CoMo2 [I4/mcm, #140], same cell size and shape as Ta2Co
functional: r2SCAN-L
near-Fermi-level density of states (DOS, window half-width ≈ 0.2 eV): 1.237 states/eV per atom

AlCuMg [Imma, #74], 15 GPa
functional: DFT-r2SCAN
near-Fermi-level density of states (DOS, window half-width ≈ 0.2 eV): 0.186 states/eV per atom

CuCo2Hf3 [P4/mmm, #123]
functional: LAK
near-Fermi-level density of states (DOS, window half-width ≈ 0.2 eV): 0.820 states/eV per atom

AlCr2Mo [Fm-3m, #225]
functional: r2SCAN+SOC
remark: doubtful
near-Fermi-level density of states (DOS, window half-width ≈ 0.2 eV): 0.168 states/eV per atom
highest spin magnetic moment among all atomic sites: 2.058 μ_B
largest magnitude of the atomic orbital moment μ_L: 0.013 μ_B

Al4Se3S2 [C2/m], on the lattice of In4Se3S2
functional: DFT (LDA)
near-Fermi-level density of states (DOS, window half-width ≈ 0.2 eV): 0.288 states/eV per atom

RuSrO3 [I4/mcm, #140], +1% (110) biaxial strain
functional: DFT-r2SCAN
near-Fermi-level density of states (DOS, window half-width ≈ 0.2 eV): 0.263 states/eV per atom
spin polarisation of the electronic states near the Fermi level: -86.13 %
highest spin magnetic moment among all atomic sites: 1.249 μ_B
energy relative to the unstrained structure: 2.903 meV per atom
average in-plane normal stress (+ tensile, − compressive): 3.777 GPa
observed: unstrained RuSrO3 (perovskite, Pnma): ordered moment = 1.4 μB (for Ru, neutron diffraction)

MgZrZn [P4/nmm]
functional: optB88-vdW
near-Fermi-level density of states (DOS, window half-width ≈ 0.2 eV): 0.585 states/eV per atom

ordered In0.5Al1.5NAs [P3m1, #156]
functional: HISS
near-Fermi-level density of states (DOS, window half-width ≈ 0.2 eV): 0.021 states/eV per atom

PtRhIrNb [Pmmm, #47]
functional: DFT-HSE06
near-Fermi-level density of states (DOS, window half-width ≈ 0.2 eV): 0.494 states/eV per atom
Fermi-surface average of v_F: 4.832 10⁵ m/s

Al2IrW3Ta2 [P4mm, #99]
functional: BLYP
near-Fermi-level density of states (DOS, window half-width ≈ 0.2 eV): 0.637 states/eV per atom

W5Nb4 [P-3m1, #164]
functional: rMS-RPBEl
remark: doubtful
near-Fermi-level density of states (DOS, window half-width ≈ 0.2 eV): 0.528 states/eV per atom

AgNi5 [P4/mmm, #123]
functional: DFT-PBEsol
near-Fermi-level density of states (DOS, window half-width ≈ 0.2 eV): 1.505 states/eV per atom
spin polarisation of the electronic states near the Fermi level: -76.03 %
polycrystalline shear modulus in the Voigt-Reuss-Hill approximation: 80.88 GPa
Young's modulus E in the Hill approximation: 213.7 GPa
elastic stiffness c11: 332.4 GPa
elastic stiffness c12: 107.3 GPa

CuPdHfGe2 [I-4m2, #119]
functional: DFT-PBEsol
near-Fermi-level density of states (DOS, window half-width ≈ 0.2 eV): 0.263 states/eV per atom

RhW3 [Fm-3m, #225]
functional: BEEF-vdW
near-Fermi-level density of states (DOS, window half-width ≈ 0.2 eV): 1.542 states/eV per atom
Fermi-surface average of v_F: 2.597 10⁵ m/s

VFeB2 [Amm2], at 10 GPa
functional: PBEsol+SOC
near-Fermi-level density of states (DOS, window half-width ≈ 0.2 eV): 0.548 states/eV per atom
highest spin magnetic moment among all atomic sites: 1.500 μ_B
largest magnitude of the atomic orbital moment μ_L: 0.016 μ_B

YSrNO [P4/mmm, #123], same cell size and shape as CaYNO
functional: DFT (LDA)
near-Fermi-level density of states (DOS, window half-width ≈ 0.2 eV): 0.018 states/eV per atom